Simulation summary

[SevenNet-l3i5 (machine-learned potential)] GeO2 (Fm-3m): ΔE relative to P3221 = 613.2 meV per atom